First-principles data

DFT (r2SCAN) predicts that CdPb3Te4 in #12 has a lowest optical phonon frequency at Γ (imaginary shown as negative) of 30.63 cm^-1.
Stillinger-Weber (force field) predicts that Cd2S2TeZn in #156 has a lowest optical phonon frequency at Γ (imaginary shown as negative) of 61.76 cm^-1.
SevenNet-l3i5 (machine-learned potential) gives AsCaLi in #129 (remark: doubtful: it relaxed to a cell whose proportions differ from the given one's by over 8%) a lowest optical phonon frequency at Γ (imaginary shown as negative) of -133.4 cm^-1.
optPBE-vdW gives CsCuSe in #63 (-1.2% strain applied along the [100] axis) a lowest optical phonon frequency at Γ (imaginary shown as negative) of 22.04 cm^-1.
DFT-PBEsol gives Na2PbSnCl6 in R3 (-3% uniaxial strain along [0001], other dimensions held) a lowest optical phonon frequency at Γ (imaginary shown as negative) of 52.12 cm^-1, an average high-frequency dielectric constant of 3.831, a polarization-averaged long-wavelength refractive index of 1.957 and a refractive index difference n_e − n_o of -0.019.
hybrid DFT (HSE06) predicts that Pb2SSe2Sn2Te in #8 (+3% biaxial (001) strain at constant perpendicular cell length) (remark: doubtful: the cells may differ in a second way, such as a distortion that only some of them made, so their differences needn't come from the stated change) has a lowest optical phonon frequency at Γ (imaginary shown as negative) of 14.79 cm^-1.
DFT-PBEsol gives CaMgSe2 in R-3m a lowest optical phonon frequency at Γ (imaginary shown as negative) of 116.4 cm^-1, an average high-frequency dielectric constant of 6.271, a Tr(κ_L)/3 at room temperature of 6.546 W/m·K, a lattice thermal conductivity κ_⊥ (normal to c) at room temperature of 6.171 W/m·K, a lattice thermal conductivity κ_L along c at room temperature of 7.298 W/m·K and a lattice thermal conductivity (κ_xx + κ_yy + κ_zz)/3 at room temperature with one isotope per element of 6.827 W/m·K.
hybrid DFT (HSE06) predicts that indium tantalate in #216 has a lowest optical phonon frequency at Γ (imaginary shown as negative) of 36.07 cm^-1.
DFT (r2SCAN) gives BaO8SnV2 in #164 a lowest optical phonon frequency at Γ (imaginary shown as negative) of -53.35 cm^-1.
DFT (r2SCAN) gives Co3Ni2Pd in #187 a lowest optical phonon frequency at Γ (imaginary shown as negative) of 64.06 cm^-1.
DFT (r2SCAN) predicts that LiO4RbTe in #82 has a lowest optical phonon frequency at Γ (imaginary shown as negative) of 86.54 cm^-1, an average high-frequency dielectric constant of 2.498, a polarization-averaged long-wavelength refractive index of 1.581 and a refractive index difference n_e − n_o of 0.018.
DFT-PBEsol predicts that BiIr2SbTi2 in #115 has a lowest optical phonon frequency at Γ (imaginary shown as negative) of 76.32 cm^-1.